PBE run on sodium copper niobium oxide (Na2CuNbO4) in P-6m2, hexagonal, at 1.5 GPa finished: N(E) within ~0.2 eV of EF = 0.213 states/eV per atom
PBE run on intermetallic HfZr2Ga in Fm-3m, cubic finished: N(E) within ~0.2 eV of EF = 1.309 states/eV per atom, Fermi-surface average of vF = 2.591 10⁵ m/s
PBEsol run on Ge2CrWTe6, sheet finished: N(E) within ~0.2 eV of EF = 0.764 states/eV per atom, spin polarization ratio near the Fermi energy = -4.37 %, largest local spin magnetic moment μ_spin = 2.910 Bohr magnetons
LDA run on hafnium zirconium silicide (HfZr3Si4) in Pm, monoclinic finished: N(E) within ~0.2 eV of EF = 0.258 states/eV per atom